Simulation summary

A neutral S vacancy (VS) (site 2 of 2) in SrAl2S4 in Cccm (periodic cell with 28 atoms) was studied in AM05, where its theoretical widest gap in the density of states around E_F equals 1.960 eV and its theoretical highest occupied to lowest unoccupied eigenvalue gap equals 1.960 eV.